{"compound": "rhombohedral NdAlH₆ (11-20)", "space_group": "R-3m", "system": "15.7 Å thick film", "method": "PBEsol+SOC", "remark": "doubtful: differences from other cells or methods may come from unequal k-meshes, smearings or other settings", "magnitude of the largest atomic orbital magnetic moment [μB]": 1.740}